* cation-deficient wurtzite ZnO with 6.25% of cation sites vacant to compensate Y on 12.5% of cation sites, stress-free, Zn<sub>39</sub>Y<sub>6</sub>O<sub>48</sub> SQS supercell, one configuration: DFT-r2SCAN (remark: not checked against measurements) static permittivity perpendicular to c (at fixed strain) 11.38, static permittivity along c (at fixed strain) 10.98